Calculated properties

Crystal & Symmetry & System & Method & Electronic density of states near the Fermi level (within about 0.4 eV) [states/eV per atom] \\
\hline
trigonal MgLaNi$_{2}$Ga$_{2}$ & P$\bar{3}$m1 & neutral magnesium on the nickel site, cell size N$_{atoms}$ = 24 & r2SCAN & 0.576 \\